DFT results

In2Ga2AsPSb2 (space group Cm)
functional: PBEsol
enthalpy of formation: -0.10 eV/atom

SnCN2H5IBr2 (space group Pm)
functional: PBEsol+D3
remark: doubtful: the cell and its end members may not have kept one structure
energy relative to the composition-weighted average of SnCN2H5I3 and SnCN2H5Br3 in their Amm2 forms: 10.74 meV/atom

Hf4ZrCN4 (space group R3m)
functional: SCAN
remark: doubtful: it includes the strain energy of another functional's geometry
enthalpy of formation: -1.82 eV/atom

MgZn4O5 (space group I4/mmm)
functional: MACE-MPA-0+D3(BJ) (machine-learned potential)
enthalpy of formation: -1.78 eV/atom

WMoGe2Si2 (space group P4mm), neutral Ge vacancy (next to 1 Mo, 5 Si and 4 W), pure-element reservoirs, 24-atom supercell
functional: r2SCAN
defect formation energy: 2.19 eV

TaNbAl6 (space group Cmmm), W dopant on a Nb site, biaxial ε_∥ = -0.75% on (010) ≡ {001}_tet, doping level 1/4
functional: PBEsol
a: 5.370 Å
unit-cell parameter b: 8.514 Å
lattice parameter c: 5.370 Å
average distance from the dopant site to its 12 nearest neighbors: 2.789 Å
relative variation of the volume per atom: -0.529 %

InGaAsSb (space group R3m), (11-20) facet, film thickness 6.4 Å
functional: LDA
surface energy σ: 0.53 J/m2

VNbC2 (space group P-6m2)
functional: PET-OMat-S (machine-learned potential)
incompressibility: 292 GPa

ScVGe2Si2 (space group Amm2)
functional: MACE-MPA-0 (machine-learned potential)
lowest zone-center optical phonon frequency (negative if imaginary): 95.39 cm⁻¹

TiWCS (space group P-6m2), neutral S vacancy (next to 6 W), pure-element reservoirs, 32-atom supercell
functional: PBEsol
defect formation energy: 0.86 eV

MoGeSi (space group Cmcm)
functional: r2SCAN
remark: doubtful
average DOS within approximately ±0.2 eV of the Fermi level: 0.096 states/eV per atom

HfTiTe4, neutral Te vacancy (next to 2 Hf and 1 Ti) in a sheet, 36-atom cell, from the pure elements
functional: PBEsol
defect formation energy: 2.15 eV